Simulation summary

* CaLi2Si (P4/mmm, No. 123), P4/mmm chemical order, 33% hetero-pairs: MACE-MPA-0 (machine-learned potential) relative energy vs. Fm-3m ordering 310.3 meV atom⁻¹